DFT results

DFT-r2SCAN run on layered hexagonal (held flat) Ga0.75Sc0.25N with Gd on 2.08% of the cation sites, stress-free, one quasi-random Ga35Sc12GdN48 cell (remark: not checked against measurements) finished: lattice parameter a = 3.434 angstrom, c = 4.605 angstrom
transition-state theory on PBE0-D3(BJ) run on gas-phase reaction TiMe4 + H2O → TiMe3(OH) + CH4 (remark: not checked against measurements; the barrier from the reactants' complex may be much higher) finished: base-10 logarithm of the per-molecule reaction rate in s⁻¹ at 200 °C and p(co-reactant) = 100 Pa = 1.5, base-10 logarithm of the per-molecule reaction rate in s⁻¹ at 300 °C and p(co-reactant) = 100 Pa = 1.8, base-10 logarithm of the per-molecule reaction rate in s⁻¹ at 400 °C and p(co-reactant) = 100 Pa = 2.0
PBEsol ΔSCF on HSE06 geometries run on Al₀.₂₅Ga₀.₇₅N(0001) with an overlayer of Al₂O₃, Al atom (bonded to 3 O at 1.75 to 1.83 Å and 1 Al at 2.54 Å; 1.5 Å from the defect's centre; 3.1 Å into the amorphous Al2O3 from the interface at the N face (000-1) of Al0.25Ga0.75N) at an O vacancy (charge 0; 2.9 Å into the amorphous Al2O3 from the interface at the N face (000-1) of Al0.25Ga0.75N) in a stack (remark: atoms' shifts narrowly missed their lab check; one small model of the interface; the glass has partly ordered; the frozen core made Al's shifts 12% off in test molecules) finished: Al 2p chemical shift relative to the same atom in the absence of the defect = -0.67 eV, initial-state Al 2p binding energy shift relative to the same atom in the defect-free structure = -0.17 eV, final-state relaxation contribution to the Al 2p BE shift vs. the same atom with no defect = -0.50 eV
r2SCAN+rVV10 run on bare Ru(0001) surface, reaction RuO4 → RuO3* + O* at a full inhibitor layer of methanesulfonic acid (bound by MeSO3H → CH3SO3* + ½ H2; 5.7 per nm²), less one molecule per cell,, 1.57 nm² supercell (remark: not checked against measurements; the inhibitors move aside, over an unknown barrier) finished: ΔE_rxn (separated reactants → adsorbed products) = -3.02 eV
LAK on r2SCAN geometries run on amorphous InGaZnO4 (cooled at 270 K/ps), O atom (bonded to 2 In and 1 Ga at 1.88 to 2.24 Å), defect-free, quenched sample 1 (remark: such values missed their lab check; a learned potential made the glass; the sign means little, as η is near 1) finished: ¹⁷O quadrupolar coupling constant C_Q = -2.67 MHz
DFT-r2SCAN run on O at the Σ3 (111)[1-10] symmetric tilt grain boundary in bcc Mo, most stable interstitial site, one solute atom per 0.69 nm² (remark: this method missed its lab check) finished: segregation energy with respect to the interstitial solute in bulk Mo (negative if bound) = -2.67 eV
r2SCAN+rVV10 run on saturated AlN(101̄0) with one Al–NH₂ bond per topmost Al and one N–H bond per topmost N, band of the bend of NH bonded to Al and Mo (mixed with the antisymmetric Mo-O stretch of O bonded to Mo; one mode per cell) at the reacting site after the step N-H* + MoO2Cl2 → N-MoO2Cl* + HCl, cell area 0.9 nm² (remark: not checked against measurements; the product may have lower forms) finished: surface-normal component of the infrared intensity per cell = 100 km/mol
transition-state theory on rev-vdW-DF2//r2SCAN+rVV10 run on amorphous SiO₂ with 4.1 OH per 100 Å² of surface, MoCl5 adsorbed on a full inhibitor layer of bis(dimethylamino)dimethylsilane (bound by SiMe2(NMe2)2 + H* → SiC4H12N* + C2H7N; 2.1 per nm²), 1.45 nm² supercell (remark: not checked against measurements; one patch of a glass that a learned potential made; the slab has a lower form; with estimated vibrations) finished: molecular desorption activation energy from the local Arrhenius slope at 400 °C = 0.83 eV, log10 of the molecular desorption rate constant in s⁻¹ at 250 °C = 10.3, log10 of the molecular desorption rate constant in s⁻¹ at 400 °C = 12.1, log10 of the molecular desorption rate constant in s⁻¹ at 550 °C = 13.2